PBE+U predicts that AgNiF4 (P21/c) has a formation energy of -1.87 eV/atom.
MACE-MPA-0 (machine-learned potential) gives Na2O (P63/mmc) a formation energy of -1.14 eV/atom. In the lab, Na2O (Fm-3m) shows a formation enthalpy of -414.22 kJ/mol (298.15 K).
PBE+D3(BJ) gives NbMoSe2Te2 (P-6m2) a formation energy of -0.49 eV/atom.
PET-OMat-S (machine-learned potential) predicts that Ge2As2Te5 (P-3m1) (P-3m1 ordered phase, 43% dissimilar pairs) (remark: doubtful: it includes the strain energy of another functional's geometry) has a formation energy of -0.04 eV/atom.
PBE+D3(BJ) gives ordered SnMoS3.5Se0.5 (P3m1) a formation energy of -0.48 eV/atom.
DFT (PBEsol) gives LiPd2Sb (Fm-3m) a formation energy of -0.61 eV/atom.
WC gives InYN2 (R3m) a formation energy of -0.94 eV/atom.
SevenNet-l3i5 (machine-learned potential) gives LaScSe3 (P3m1) (remark: doubtful: it relaxed to a cell whose proportions differ from the given one's by over 8%) a formation energy of -1.70 eV/atom.